Calculated properties

Within rev-vdW-DF2, As4S3Te3 (Cm) is found to have a mean distance d_avg of the 6 nearest atoms from the As site of 2.809 Å.